According to HSE03, the (010) surface of Pd5NiGeSi2 [Amm2] (22.5 Å film) (remark: doubtful: it includes the strain energy of another functional's geometry) has a surface energy per unit area of 1.44 J m-2.

At the PET-OMat-S (machine-learned potential) level, NaGeSb [No. 186] shows a compression modulus of 28 GPa.

According to HSEsol, a (11-20) surface slab of ScInS2 (~7 Å thick, indexed on the ordered crystal's axes) has a calculated minimum direct band gap of 1.657 eV.

According to LDA, MgIn2Bi [No. 123] (remark: doubtful) has a density of electronic states g(E) within roughly 0.4 eV on either side of the Fermi level of 0.437 states/eV per atom.